PBEsol gives Ba2STe in R-3m (using the Eu2STe cell parameters) a mean nearest-neighbour (NN) spacing of 2.970 Å and an average distance from the Ba site to its 6 nearest neighbors of 3.025 Å.
PBE gives PtPdGeSi in Pmn2_1 ([001] axis strained uniaxially by +2%) a mean density of states in a window of roughly ±0.2 eV centred on E_F of 0.258 states/eV per atom, an energy difference ΔE with respect to the unstrained lattice of 2.568 meV atom⁻¹ and a uniaxial stress (tension positive) of 2.548 GPa.
TPSS predicts that BaMoS4 in I4_1/a (under uniaxial strain of -3% in the [001] direction, other dimensions fixed) has a hole effective mass m_h* harmonically averaged over directions of 1.242 m_e.
LDA gives GaN in P6_3/mmc a frequency of the lowest Γ-point optical mode (negative values denote imaginary frequencies) of -27.81 1/cm.